| Crystal | Space group | Case | Theory | Result | experimental value |
|---|---|---|---|---|---|
| Sr2LuBiO6 | P21/c | - | HSE06 | computed direct band gap 3.97 eV | - |
| MnGa4O8(20-1) | C2/m | - | r²SCAN | ionisation energy 8.21 eV | - |
| As2Se2S | C2/m | - | AMSET without the carriers' screening of phonons (r2SCAN's bands fitted to HSE06's, with spin-orbit coupling) | Seebeck coefficient calculated with AMSET at 600 K and an electron concentration of 10¹⁹ cm⁻³ -293 μV/K; polar optical phonon scattering rate of electrons in the pure crystal at 600 K 112.2 per ps; polar optical phonon (POP) fraction of intrinsic electron scattering at 600 K 90 % | - |
| Sr3TiNb4O15 | Pc | (010) surface | r²SCAN | E_surf 1.08 J m-2 | - |
| SrCu4As2 | R-3m | (10-17) surface | r2SCAN+rVV10 | E_surf 1.02 J m-2 | - |
| Mn3Fe4V6O24 | P-1 | - | r2SCAN+U+rVV10 | mean atomic volume 12.6 Å^3/atom | - |
| DyCl3 | Cmcm | - | r²SCAN | r2SCAN electron-phonon coupling constant λ at a doping of 0.1 electrons per atom 0.51; logarithmic average phonon frequency ω_log at a doping of 0.1 electrons per atom in r2SCAN 7.6 meV; r2SCAN superconducting transition temperature from anisotropic theory with 0.1 added electrons per atom 1.6 K; r2SCAN-calculated critical temperature for superconductivity at an electron doping level of 0.1 per atom 1.0 K | - |
| CaAg2Si2(213) | I4/mmm | - | r²SCAN | WF 3.87 eV | - |
| MgPdAu4 | C2/m | (010) surface | r²SCAN | E_surf 1.14 J m-2 | - |
| Hf6CN2 | P-31m | - | r²SCAN | incompressibility 191 GPa | - |
| YPd | Pnma | - | r²SCAN | formation enthalpy -0.93 eV per atom | YPd (phase not stated): formation enthalpy -190 kJ/mol (298 K, high temperature calorimetry) |
| CaAgAs2 | Pnma | - | r2SCAN with the coupling to phonons | r2SCAN Sommerfeld coefficient 7.83 mJ/(mol K²) | - |